Computed values

r2SCAN ΔSCF run on diamond cubic Si [Fd-3m], gold–selenium defect pair (Au_Si–Se_Si), charge -1, atom: Au with 3 Si at 2.34 Å and 1 Se at 2.73 Å, part of the defect (remark: such values missed their lab check, which had only other elements; the reference defect: the ground state's spin is unsure; one k-point can split like atoms by about 0.3 eV; the frozen core may make Au's shifts too large; less sure, as charge may have moved towards the hole) finished: Au 4f binding energy minus that of gold substituting for silicon in charge state -1 = -0.93 eV, final-state relaxation contribution to the Au 4f BE shift (reference: Au on the Si sublattice at charge -1) = 0.15 eV
PBEsol ΔSCF on r2SCAN geometries run on wurtzite GaN, gold interstitial, charge +1, atom: Au with 2 N at 1.97 to 2.04 Å and 4 Ga at 2.26 to 2.73 Å, part of the defect (remark: such values missed their lab check, which had only other elements; the frozen core may make Au's shifts too large) finished: Au 4f binding energy minus that of gold substituting for gallium in charge state -2 = 3.63 eV
r2SCAN ΔSCF run on ZB GaAs, gold interstitial, charge +1, atom: Au with 3 Ga at 2.54 to 2.56 Å and 3 As at 2.55 Å, part of the defect (remark: such values missed their lab check, which had only other elements; one k-point can split like atoms by about 0.3 eV; the frozen core may make Au's shifts too large) finished: Au 4f binding energy minus that of gold substituting for gallium in charge state -2 = 2.39 eV, initial-state contribution to the Au 4f core-level shift relative to substitutional Au on the Ga site in charge state -2 = 2.21 eV, final-state relaxation contribution to the Au 4f BE shift (reference: Au on the Ga sublattice at charge -2) = 0.18 eV